First-principles data

When polar orthorhombic (Pca21) HfO2 with La on 6.25% of the cation sites and H on 3.12% of the anion sites (stress-free, one quasi-random Hf30La2O62H2 cell) is calculated with r2SCAN+rVV10, the mean Bader charge of La is 2.12 e, the mean Bader charge of Hf is 2.72 e, the mean Bader charge of O is -1.37 e and the mean Bader charge of H is -0.63 e.